* Ag3SCl in P21: r2SCAN Cl NQCC (absolute value) 11.7 MHz, highest Cl NQR frequency 6.23 MHz